{"compound": "Pt3AuAs8", "space_group": "R-3, no. 148", "method": "BEEF-vdW", "D(E) averaged from about 0.4 eV below to about 0.4 eV above E_F [states/eV per atom]": 0.306}